First-principles data

LAK on r2SCAN geometries run on amorphous InGaZnO4, O atom (bonded to 2 In and 2 Ga; 3.15 Å from the defect) at an O vacancy holding two H (charge 0; as two H on metals; the missing O was bonded to 2 In, 1 Ga and 1 Zn; nearest metals Ga at 2.1 Å, In at 2.2 Å, Zn at 2.3 Å, In at 2.5 Å and Zn at 3.2 Å) (remark: such values missed their lab check; a learned potential made the glass) finished: ¹⁷O quadrupolar coupling constant C_Q = 3.53 MHz
HSE06 on r2SCAN geometries run on amorphous In-Ga-Zn oxide (In:Ga:Zn = 3:1:1), O atom (bonded to 3 In; to 4 In without the defect; 3.29 Å from the defect) at an O vacancy holding one H (charge +1; as H on metal; the missing O was bonded to 3 In and 1 Ga; nearest metals Ga at 1.7 Å, In at 2.3 Å, In at 2.6 Å, In at 2.7 Å and In at 3.3 Å) (remark: such values missed their lab check; a learned potential made the glass; the sign means little, as η is near 1) finished: ¹⁷O quadrupolar coupling constant C_Q = -4.82 MHz